Q: What does HSE06 give for a dangling bond on a Ge atom bonded to three O, with F added, near the interface of GeO2 on Ge(111) (5.9 Å from interface 2 on the amorphous GeO2 side) (remark: one site in one model; shallow levels aren't counted; a lower structure may be missing)?
A: The stable charge across the gap of Ge is 0.00 e.

Q: What does HISS give for near-interfacial oxygen vacancy in the HfO2/Ge(001) system (interface 1: HfO2/top Ge(001) face, depth into amorphous HfO2: 4.6 Å, site coordination: 3 Hf) (remark: one site in one model; shallow levels aren't counted; includes a wider rearrangement of the stack; a lower structure may be missing)?
A: The stable charge across the gap of Ge is 2 e.